First-principles data

Ag6 Sb1 Sn1 [Pmm2, no. 25] was studied in PBE, where its lattice constant a equals 4.839 Å, its lattice constant b equals 6.094 Å and its lattice constant c equals 5.336 Å.
Within PBEsol, a neutral copper vacancy (VCu) in Cu3 Te3 Y1 [R3̄, no. 148] (28-site supercell, all Δμ = 0 relative to the elemental phases) is found to have a defect formation energy of -0.2 eV.
The (10-11) surface of CoAlO3 [R-3] (7.9 Å film) was studied in LDA, where its surface energy equals 3.0 J/m2.
Measurements on WS2 (P63/mmc) find a band gap of 1.4 eV (indirect, bulk). Within r2SCAN+rVV10, WS2 [P63/mmc] is found to have a calculated band gap of 1.0 eV.
Within HSE06@PBE, In3GaSe3S [P3m1] is found to have a calculated widest gap near the Fermi level of 1.038 eV and a calculated gap between filled and empty levels of 1.038 eV.
Within r2SCAN+D3(BJ), a neutral Pd vacancy in LaPd2Ge2 [I4/mmm] (25-atom cell, from the pure elements) (remark: doubtful: it includes the strain energy of another functional's geometry) is found to have a defect formation energy of 1.6 eV.
The (001) surface of Li2AgSn2 [I41/amd] (14.9 Å film) was studied in PBE+D3, where its density of states within about 0.2 eV of the Fermi level equals 0.444 states/eV per atom.
Ga4 S1 Se1 Te6 Tl4 [Amm2, no. 38] was studied in LDA (remark: doubtful: it includes the strain energy of another functional's geometry), where its energy of mixing from Tl2Ga2SeTe3 and Tl2Ga2STe3 in the Cmcm structure equals 0.207 meV/atom.
The (1 1 0) face of B19 MgCd (4.1 Å thick layer) was studied in PBE, where its calculated band gap equals 0.0 eV.
Within PBEsol, the (0 1 0) face of Ge1 Ni1 Pt1 Si1 [Pmn2₁, no. 31] (10.8 Å thick layer) is found to have a work function of 4.8 eV.
Within LDA, a (110) slab of cobalt metal (thickness ~9 Å, Ni replacing the outermost Co atoms) is found to have a density of states within about 0.2 eV of the Fermi level of 1.306 states/eV per atom, a spin polarisation near the Fermi level of -70.42 % and a largest spin moment on one atom of 1.658 μB.
Within PET-MAD-S 1.6 (machine-learned potential), the (0 0 1) face of Au1 Ga1 [Pnma, no. 62] (12.6 Å thick layer) is found to have a surface energy of 0.9 J/m2.
Within AM05, substitutional boron on the carbon site (BC) (site 2 of 3) in C4 Nb1 Ti3 [Pmmm, no. 47] (B doping level: 25%) is found to have a density of states within about 0.4 eV of the Fermi level of 0.193 states/eV per atom.
Within LDA, a neutral Se-on-S antisite (site 3 of 3) in Zr2S3Se [P3m1] (24-atom cell) is found to have a density of states within about 0.4 eV of the Fermi level of 0.271 states/eV per atom.
Nb1 P2 V1 [Imm2, no. 44] was studied in PET-MAD-S 1.6 (machine-learned potential), where its bulk modulus equals 173 GPa.
The (1 1 1) face of cubic cesium hexaiodozirconate (13.3 Å thick layer) was studied in TPSS, where its calculated band gap equals 2.0 eV.
Within SevenNet-l3i5 (machine-learned potential), a neutral nickel-on-molybdenum antisite defect (NiMo) in Mo1 Ni1 P2 [P3̄m1, no. 164] (biaxially strained by +0.8% in the (0001) plane (ordered-cell indices), supercell of 36 atoms, chemical potentials of the pure elements) is found to have a defect formation energy of 0.2 eV.
hafnium zirconate [Pc, no. 7] was studied in PBE, where its energy of formation equals -3.5 eV/atom.
Ag1 Cu3 O2 [R3̄m, no. 166] was studied in PBEsol (remark: doubtful), where its mean electronic relative permittivity equals 9.496 and its long-wavelength refractive index (mean over directions) equals 3.082.
Al1 La2 O6 Sc1 [Cm, no. 8] was studied in PBEsol, where its static permittivity equals 13.
Within PBEsol, the (1 1 0) face of hafnium titanate [I4₁/amd, no. 141] (7.1 Å thick layer) is found to have an electron affinity of 4.5 eV.
The (11-20) surface of CdHgS2 [R3m] (8.3 Å film) was studied in PET-OMat-S (machine-learned potential), where its surface energy equals 0.2 J/m2.
Within PBEsol, RbNaBeF4 [P63] is found to have a mean electronic relative permittivity of 1.833, a long-wavelength refractive index (mean over directions) of 1.354 and a birefringence (extraordinary less ordinary index) of 0.008.
Experiment gives Na2Se (Fm-3m) a = 6.809 Å (antifluorite). antifluorite disodium selenide was studied in PBE, where its lattice constant a equals 6.843 Å.